{"formula": "CeCuPb", "sg": "P6₃/mmc", "xc": "r2SCAN", "nearest-neighbour Cu–Pb distance [angstrom]": 2.67, "nearest-neighbour Ce–Cu distance [angstrom]": 3.36}
{"formula": "BaMg4In2", "sg": "R-3m", "xc": "r2SCAN", "nearest-neighbour Mg–In distance [angstrom]": 2.91, "nearest-neighbour Ba–In distance [angstrom]": 3.69}
{"formula": "BaCa2GeBr8", "sg": "P2/m", "xc": "r2SCAN+rVV10", "nearest-neighbour Ge–Br distance [angstrom]": 2.79, "nearest-neighbour Ca–Br distance [angstrom]": 2.89, "nearest-neighbour Ba–Br distance [angstrom]": 3.16}
{"formula": "Ni2ScGeO6", "sg": "P1", "xc": "r2SCAN+U", "nearest-neighbour Ge–O distance [angstrom]": 1.83, "nearest-neighbour Ni–O distance [angstrom]": 1.90, "nearest-neighbour Sc–O distance [angstrom]": 2.01}
{"formula": "CrB₆H₁₆", "sg": "P-1", "xc": "r2SCAN+rVV10", "nearest-neighbour B–H distance [angstrom]": 1.19, "nearest-neighbour Cr–H distance [angstrom]": 1.82}
{"formula": "RbNbTeO₆", "sg": "Imma", "xc": "r2SCAN", "nearest-neighbour Te–O distance [angstrom]": 1.90, "nearest-neighbour Nb–O distance [angstrom]": 1.95, "nearest-neighbour Rb–O distance [angstrom]": 3.17}
{"formula": "LaHfBi3", "sg": "Pbcm", "xc": "r2SCAN+rVV10", "nearest-neighbour Hf–Bi distance [angstrom]": 2.93, "minimum Bi–Bi interatomic distance [angstrom]": 3.25, "nearest-neighbour La–Bi distance [angstrom]": 3.39}
{"formula": "LaRh₂Ir₃", "sg": "P6/mmm", "xc": "r2SCAN", "nearest-neighbour Rh–Ir distance [angstrom]": 2.65, "nearest-neighbour La–Rh distance [angstrom]": 3.06}
{"formula": "NiRhPtSn", "sg": "F-43m", "xc": "r2SCAN", "nearest-neighbour Ni–Pt distance [angstrom]": 2.68, "nearest-neighbour Ni–Rh distance [angstrom]": 2.68, "nearest-neighbour Rh–Sn distance [angstrom]": 2.68}
{"formula": "Sc₂Co₃Ge₄", "sg": "Cmce", "xc": "r2SCAN", "nearest-neighbour Co–Ge distance [angstrom]": 2.34, "nearest-neighbour Sc–Ge distance [angstrom]": 2.80}
{"formula": "Cs₃La₂BiTe₆", "sg": "C2/m", "xc": "r2SCAN+rVV10", "nearest-neighbour Bi–Te distance [angstrom]": 3.18, "nearest-neighbour La–Te distance [angstrom]": 3.24, "nearest-neighbour Cs–Te distance [angstrom]": 3.79}
{"formula": "SrAg₄", "sg": "I4/mmm", "xc": "r2SCAN", "minimum Ag–Ag interatomic distance [angstrom]": 2.70, "nearest-neighbour Sr–Ag distance [angstrom]": 3.33}
{"formula": "Co₃Ge₄", "sg": "C2/m", "xc": "r2SCAN", "nearest-neighbour Co–Ge distance [angstrom]": 2.31, "minimum Co–Co interatomic distance [angstrom]": 2.36}
{"formula": "Na3NiOs2O9", "sg": "P-3m1", "xc": "r2SCAN+U", "nearest-neighbour Os–O distance [angstrom]": 1.83, "nearest-neighbour Ni–O distance [angstrom]": 2.00, "nearest-neighbour Na–O distance [angstrom]": 2.68}
{"formula": "SrAc2HfO6", "sg": "R3", "xc": "r2SCAN", "nearest-neighbour Hf–O distance [angstrom]": 2.08, "nearest-neighbour Sr–O distance [angstrom]": 2.41, "nearest-neighbour Ac–O distance [angstrom]": 2.45}
{"formula": "MnPtCuGa", "sg": "F-43m", "xc": "r2SCAN", "nearest-neighbour Mn–Cu distance [angstrom]": 2.63, "nearest-neighbour Mn–Pt distance [angstrom]": 2.63, "nearest-neighbour Pt–Ga distance [angstrom]": 2.63}
{"formula": "diplatinum silicide (Pt₂Si)", "sg": "P-62m", "xc": "r2SCAN", "nearest-neighbour Pt–Si distance [angstrom]": 2.36}
{"formula": "Y₄RuIn", "sg": "F-43m", "xc": "r2SCAN", "nearest-neighbour Y–Ru distance [angstrom]": 2.77, "minimum In–In interatomic distance [angstrom]": 3.18, "nearest-neighbour Y–In distance [angstrom]": 3.25}
{"formula": "TiFePd₁₄", "sg": "P4/mmm", "xc": "r2SCAN", "nearest-neighbour Ti–Pd distance [angstrom]": 2.70, "nearest-neighbour Fe–Pd distance [angstrom]": 2.71, "minimum Pd–Pd interatomic distance [angstrom]": 2.71}
{"formula": "TiNbNiAu", "sg": "P4mm", "xc": "r2SCAN", "nearest-neighbour Nb–Ni distance [angstrom]": 2.59, "nearest-neighbour Ti–Au distance [angstrom]": 2.71}
{"formula": "CeAgCl5", "sg": "C2/c", "xc": "r2SCAN+rVV10", "nearest-neighbour Ag–Cl distance [angstrom]": 2.55, "nearest-neighbour Ce–Cl distance [angstrom]": 2.59}
{"formula": "BaGa", "sg": "I4/mmm", "xc": "r2SCAN", "minimum Ga–Ga interatomic distance [angstrom]": 2.64, "minimum Ba–Ba interatomic distance [angstrom]": 3.35, "nearest-neighbour Ba–Ga distance [angstrom]": 3.47}
{"formula": "FeAuAl2", "sg": "P4/mmm", "xc": "r2SCAN", "nearest-neighbour Au–Al distance [angstrom]": 2.65, "nearest-neighbour Fe–Al distance [angstrom]": 2.65}
{"formula": "LaSc₂NiRh₂Sn₃", "sg": "Amm2", "xc": "r2SCAN", "nearest-neighbour Ni–Sn distance [angstrom]": 2.59, "nearest-neighbour Rh–Sn distance [angstrom]": 2.69, "nearest-neighbour Sc–Rh distance [angstrom]": 2.88, "nearest-neighbour La–Rh distance [angstrom]": 2.95}
{"formula": "Ca₃Ni₇Pd₂", "sg": "R-3m", "xc": "r2SCAN", "minimum Ni–Ni interatomic distance [angstrom]": 2.48, "nearest-neighbour Ni–Pd distance [angstrom]": 2.55, "nearest-neighbour Ca–Ni distance [angstrom]": 2.86, "nearest-neighbour Ca–Pd distance [angstrom]": 2.89}
{"formula": "K₄OIBr", "sg": "I4mm", "xc": "r2SCAN+rVV10", "nearest-neighbour K–O distance [angstrom]": 2.53, "nearest-neighbour K–I distance [angstrom]": 3.43, "nearest-neighbour K–Br distance [angstrom]": 3.44}
{"formula": "SrCaZnBi₂", "sg": "Cmc2₁", "xc": "r2SCAN+rVV10", "nearest-neighbour Zn–Bi distance [angstrom]": 2.80, "nearest-neighbour Ca–Bi distance [angstrom]": 3.19, "nearest-neighbour Sr–Bi distance [angstrom]": 3.36}
{"formula": "barium bismuthate (BaBiO₃)", "sg": "R-3", "xc": "r2SCAN", "nearest-neighbour Bi–O distance [angstrom]": 2.25, "nearest-neighbour Ba–O distance [angstrom]": 2.61}
{"formula": "ZnMn2Br6", "sg": "C2/c", "xc": "r2SCAN+U+rVV10", "nearest-neighbour Zn–Br distance [angstrom]": 2.42, "nearest-neighbour Mn–Br distance [angstrom]": 2.55}
{"formula": "Hf3Zr3TiN8", "sg": "R-3m", "xc": "r2SCAN", "nearest-neighbour Ti–N distance [angstrom]": 2.11, "nearest-neighbour Hf–N distance [angstrom]": 2.22, "nearest-neighbour Zr–N distance [angstrom]": 2.27}
{"formula": "AuGaI₄", "sg": "I-4", "xc": "r2SCAN+rVV10", "nearest-neighbour Ga–I distance [angstrom]": 2.57, "nearest-neighbour Au–I distance [angstrom]": 2.78}
{"formula": "NiAlP", "sg": "F-43m", "xc": "r2SCAN", "nearest-neighbour Ni–Al distance [angstrom]": 2.35, "nearest-neighbour Ni–P distance [angstrom]": 2.35}